Simulation summary

1. an O vacancy near the interface of SiO2 on 4H-SiC(1-100), 5.5 Å into the amorphous SiO2 from interface 1, at a site bonded to 2 Si: HSE06 (remark: one site in one model; a metastable level; this method missed its lab check; includes rebonding) vertical level above valence band of 4H-SiC (charge +1 to 0) 3.36 eV, relaxation energy after the vertical transition (charge +1 to 0) 3.12 eV, mass-weighted displacement ΔQ between the charge states (+1/0) 7.7 amu^½ Å
2. HCOOH* dissociation to COOH* and H* on Ir(111) with 1.9 preadsorbed methylcyclopentadienyl groups per nm², surface cell area 1.61 nm²: optB88-vdW//rev-vdW-DF2 (remark: not checked against measurements) reaction energy (each species adsorbed separately) -0.75 eV
3. tetragonal STO (I4/mcm, tetragonal), Ti-site Ni (Ni_Ti), M_tot = 0 μ_B at q = 0, M_tot = 1 μ_B at q = -1: HSE06 (remark: one charge is never the lowest (negative U); the carrier changes its orbital on the way; depends on the cell's size; may include a distortion of the host itself; such barriers missed their lab check, and real ones can be far lower) Marcus capture barrier (electron capture at charge 0) 0.34 eV, classical capture barrier from the configuration-coordinate curves (hole capture at charge -1) 0.02 eV, Marcus capture barrier (hole capture at charge -1) 0.02 eV
4. bare CoSi2(111), ending in a Si-Co-Si trilayer, ordered monolayer of the phosphonic acid C4H11O3P (R-PO(OH)2 → RPO3H* + ½ H2, R = butyl): optB88-vdW on rev-vdW-DF2 geometries (remark: not checked against measurements; a small difference, which magnifies errors; at one density or more, a packing that reacted further is lower, so the layer may not last; at one density or more, a proton has passed between the heads, so the equation gives their average form; at one density or more, includes a rearrangement of the surface) reaction energy per added molecule (on going from 3.28 to 4.10 per nm², negative if favourable) -3.0 eV
5. α-cristobalite SiO2(101) with 4.9 NH2 per nm², band of the symmetric N-H stretch of NH2 bonded to Si (2 modes per cell) at the reacting site after the step N-H* + HfCl4 → N-HfCl3* + HCl, 1.6 nm² cell: rev-vdW-DF2 (remark: not checked against measurements; one of several forms of this termination; the product may have lower forms) infrared intensity (per cell, field normal to the surface) 9.7 km/mol
6. tantalum nitride (P-62m, hexagonal), diffusion of interstitial Cr: RPBE on r2SCAN geometries (remark: not checked against measurements; a lower path may be missing) migration barrier (along [001]) 1.23 eV, migration barrier (in all three dimensions) 1.35 eV
7. amorphous In-Zn oxide (In:Zn = 1:2), O atom (bonded to 1 In and 3 Zn; 3.25 Å from the defect) at an O vacancy (charge +2; the missing O was bonded to 1 In and 3 Zn; nearest metals Zn at 2.1 Å, Zn at 2.3 Å, In at 2.6 Å, Zn at 2.9 Å and Zn at 2.9 Å): r2SCAN (remark: such values missed their lab check; a learned potential made the glass) quadrupole coupling C_Q of ¹⁷O -1.93 MHz, field-gradient asymmetry η 0.72
8. pristine GaN (10-10) facet, F atom (in F3S; bonded to S; F-S 1.56 Å; one of 2 alike) of reacted SF6 (split into F3S (on N), F (on N) and 2 × F (on Ga)), surface concentration Γ = 1.01 nm⁻²: r2SCAN on r2SCAN+rVV10 geometries (remark: other products may be lower) Bader charge of F (ground state) -0.67 e, range of the initial-state F 1s shifts over the like atoms (highest less lowest) 0.06 eV
9. BPSG with an atomic ratio B:P:Si = 3:2:14 (modeled as Si28B6P4O75), reaction B-O + H2S → B-SH + H-O of one molecule with one B-O bond, one scissile bond (1.37 Å, chosen for a low TS), attacked B center bound to 3 O, leaving-group O to 1 B and 1 Si at 118° to the scissile bond: PBE0-D3(BJ) on r2SCAN+rVV10 geometries (remark: the glass is a bond-switching model; the attacked bond doesn't fully break) calculated gap of the cell at Γ (in the product) 5.91 eV
10. A-lanthana, N-N pair (N_O–N_O), charge +2, spin 1, on the O site with 6 La at a mean 2.73 Å and the O site with 4 La at a mean 2.39 Å, about Cs symmetry, nucleus: N with 1 N at 1.26 Å and 6 La at 2.69 to 3.08 Å, part of the defect and with the most spin: r2SCAN on HSE06 geometries quadrupole coupling eQVzz/h of ¹⁴N 0.28 MHz, net spin on the atom (in its Voronoi cell) 0.819 electrons
11. Ag substituted at the Zr position in non-crystalline ZrB2, sample mean, one value per site: PBEsol on r2SCAN geometries (remark: not checked against measurements; a learned potential made the glass; some hops differ from the host atom's; sites were chosen for an easy hop of the host's atom) binding energy to a neighbouring Zr vacancy (positive if they attract) 0.30 eV
12. RP Ba4Zr3O10, (001)-oriented film under 0% biaxial strain, space group I4/mmm: r2SCAN+rVV10 (remark: not checked against measurements) strain energy relative to the stress-free cell 0.0 meV per formula unit, mean in-plane stress (positive if tensile) 0.0 GPa
13. a single Zr adatom on monolayer 1T-HfS2: HSE06//r2SCAN+rVV10 (remark: the same calculation in r2SCAN+rVV10 missed its lab check on barriers; assumes that the spin changes freely along the path) hopping diffusion barrier in the easiest direction 1.111 eV
14. transition state of the gas-phase ligand exchange BCl3 + Si(CH3)3(N(CH3)2) → BCl2N(CH3)2 + SiCl(CH3)3, S = 0 pathway: ωB97X-D3(BJ) B-Cl distance (breaking bond) 2.01 Å, B-Cl Mayer bond order (breaking bond) 0.71, Si-N distance (breaking bond) 2.35 Å, Si-N Mayer bond order (breaking bond) 0.37, B-N distance (forming bond) 1.52 Å, B-N Mayer bond order (forming bond) 0.95
15. amorphous indium gallium zinc oxide with an atomic ratio of In:Ga:Zn = 3:1:2, Zn atom (neighbours O at 1.96, 1.96 and 1.97 Å; H at 1.62 Å; nearest metal Ga at 2.91 Å; 1.62 Å from the defect) at an O vacancy holding two H (charge 0; as two H on metals; the missing O was bonded to 1 In and 2 Zn; nearest metals Zn at 2.0 Å, In at 2.0 Å, Zn at 2.3 Å, In at 3.2 Å and Ga at 3.5 Å): r2SCAN (remark: such values missed their lab check; a learned potential made the glass) quadrupole coupling C_Q of ⁶⁷Zn 24.1 MHz, field-gradient asymmetry η 0.61
16. MgF2 (P42/mnm), rutile-type structure, in tension along [100], other stresses relaxed: r2SCAN volume change (at 1% tensile strain) 0.3 %, volume change (at 2.5% tensile strain) 0.6 %, volume change (at 5% tensile strain) 1.2 %, volume change (at 7.5% tensile strain) 1.8 %, volume change (at 10% tensile strain) 2.5 %, volume change (at 12.5% tensile strain) 3.1 %